Simulation summary

Task: estimate the r²SCAN result for single-layer SnS-type SnGeS2 with upper Ge/S and lower Sn/S atoms (relaxed from a polar initial structure) (remark: not checked against measurements).
Answer: effective charge from the dipole moment per metal atom divided by its polar displacement 4.0 e